compound & space group & theory & result \\
\hline
MgIrZn4 & P6/mmm & r²SCAN & shortest Zn–Zn distance 2.46 Å; NN Mg–Ir separation 2.75 Å \\
Y3Mn2C6 & P63/m & r²SCAN & shortest C–C distance 1.36 Å; NN Mn–C separation 1.82 Å; NN Y–C separation 2.46 Å \\
NbGaGe & Cmcm & r²SCAN & shortest Ga–Ga distance 2.60 Å; shortest Ge–Ge distance 2.64 Å; NN Nb–Ge separation 2.65 Å \\
KNb4O6 & P4/mmm & r²SCAN & NN Nb–O separation 1.99 Å; NN K–O separation 2.90 Å \\
Cu3Al & Pm-3n & r²SCAN & shortest Cu–Cu distance 2.30 Å; NN Cu–Al separation 2.58 Å \\
CsRbGd2O4 & P-6m2 & r²SCAN & NN Gd–O separation 2.36 Å; NN Rb–O separation 2.94 Å; NN Cs–O separation 3.07 Å \\
Ba2PdAg3In4 & P-4m2 & r²SCAN & NN Ag–In separation 2.73 Å; NN Pd–In separation 2.73 Å; NN Ba–Pd separation 3.64 Å \\
Ag6Ga & R-3m & r²SCAN & shortest Ag–Ag distance 2.77 Å; NN Ag–Ga separation 2.77 Å \\